Simulation summary

HSE gives ordered NiBr0.5Cl1.5 (P1) (remark: doubtful: it includes the strain energy of another functional's geometry) an energy of mixing from NiCl2 and NiBr2 in the P21/c structure of 2.066 meV/atom.

HSE gives the Ni4Cu3Al (100) surface (I4/mmm) (t_film = 5.4 Å) a density of states within about 0.2 eV of the Fermi level of 0.389 states/eV per atom.

GGA-PBEsol predicts that the Na2TlAs (010) surface (P2_1/m) (t_film = 11.3 Å) has an ionization energy of 3.40 eV.

r2SCAN+SOC predicts that the (10-10) surface of Zr2NbCN2 (P-3m1) (11.1 Å film) has a work function of 3.36 eV.

HSE predicts that a (0001) thin film of CoPd (~8 Å thick ({111} of the parent cubic lattice)) has a calculated band gap of 0.00 eV.

MACE-MPA-0 (machine-learned potential) gives CsRbNp2Cu2S6 (Amm2) a volume of 26.3 Å³ per atom.

HSE06+D3(BJ) gives substitutional Al on the Ta site (site 1 of 2) in 4Hb-tantalum disulfide (P6_3/mmc) (1/12 substitution) a substitution energy of 0.94 eV.

vdW-DF2 predicts that the Ba2OsH6 (111) surface (Fm-3m) (t_film = 18.4 Å) (remark: doubtful: the pseudopotential, basis or grid may have caused an error) has an electron affinity of 0.59 eV.